Computed values

[r2SCANh] Li4CaSn2Ge2Te7 in C2/m: formation energy from the elements = -0.72 eV per atom
[r²SCAN] MgCd3 in Pm-3m: formation energy from the elements = -0.05 eV per atom; vs experiment: MgCd3 (P63/mmc): formation enthalpy -20.8 kJ/mol (298 K)
[r²SCAN] Ta5NiGa3 in P6_3/mcm: formation energy from the elements = -0.27 eV per atom
[r2SCAN+rVV10] RbGeI3 (rubidium germanium triiodide) in Pna2_1: formation energy from the elements = -0.88 eV per atom
[r²SCAN] ScGaNb2O8 in Cm: formation energy from the elements = -2.94 eV per atom
[r2SCAN+rVV10] MgIn2Te2Se2 in C2: formation energy from the elements = -0.74 eV per atom
[r2SCAN+rVV10] Ca2(O2)F2 in P2_1/m: formation energy from the elements = -3.26 eV per atom
[r2SCAN+rVV10] Ba8O7 in Fm-3m: formation energy from the elements = -2.60 eV per atom
[r2SCAN+rVV10] Sc2Si2O7 (scandium pyrosilicate) in P-1: formation energy from the elements = -3.42 eV per atom
[r²SCAN] Hf2TiPt3Zn3 in Pnma: formation energy from the elements = -0.78 eV per atom
[r²SCAN] Co3Ge in P63/mmc: formation energy from the elements = 0.07 eV per atom
[PBEsol] CrTc2C2 in P63/mmc: formation energy from the elements = -0.11 eV per atom
[r2SCAN0] Ge2SiAs2 in C2/m: formation energy from the elements = -0.04 eV per atom
[r²SCAN] Pd3SnO8 in P2_1/c: formation energy from the elements = -0.78 eV per atom
[r2SCAN+rVV10] Ca2CdBi2 in Cmc2_1: formation energy from the elements = -0.81 eV per atom
[r2SCAN+rVV10] CuBe3AlTe5 in P1: formation energy from the elements = -0.42 eV per atom